{"formula": "Al₇Pt₄Sc₃", "sg": "C2/m", "xc": "DFT (r2SCAN)", "density of electronic states at ε_F [per eV per atom]": 0.44}
{"formula": "Fe₃W₄", "sg": "P6/mmm", "xc": "DFT (r2SCAN)", "remark": "metallic, and in good metals electrons carry most of the heat", "bulk modulus divided by modulus of rigidity": 2.62, "longitudinal acoustic velocity [km/s]": 4.99, "shear sound velocity [km/s]": 2.51, "average speed of sound [km/s]": 2.82, "θ_D [K]": 350, "minimum lattice thermal conductivity [W/(m·K)]": 0.97}
{"formula": "Zn₄Ag₃Pt₂", "sg": "C2/m", "xc": "DFT (r2SCAN)", "ω_p [eV]": 6.76, "Fermi velocity v_F (rms) [×10⁵ m/s]": 10.4, "electrical resistivity times electron MFP [×10⁻¹⁶ Ω m²]": 12.0, "ω_p,min [eV]": 5.62, "ħω_p (max) [eV]": 7.83, "resistivity scaling figure of merit ρλ for the best axis [×10⁻¹⁶ Ω m²]": 9.15}
{"formula": "MoTlH₂Br₈", "sg": "P-1", "xc": "r²SCAN+U+rVV10", "volume [Å3/atom]": 28.1}
{"formula": "KInSbH", "sg": "R3m", "xc": "r²SCAN+rVV10", "volume [Å3/atom]": 28.6}
{"formula": "GaPd₁₄Ni", "sg": "Amm2", "xc": "DFT (r2SCAN)", "ρλ along the worst axis [×10⁻¹⁶ Ω m²]": 17.4, "current spin polarization [%]": 15}
{"formula": "In₂Zn₂Pt₄Ba₃", "sg": "P-3m1", "xc": "DFT (r2SCAN)", "DOS at the Fermi level (SOC included) [per eV per atom]": 0.39}
{"formula": "In₃Mn₅O₁₂", "sg": "P1", "xc": "r²SCAN+U", "elastic stiffness C44 [GPa]": 81.2, "elastic stiffness C55 [GPa]": 72.0, "elastic stiffness C66 [GPa]": 54.7, "elastic stiffness C14 [GPa]": 2.4, "elastic stiffness C15 [GPa]": -21.7, "elastic stiffness C16 [GPa]": 2.0}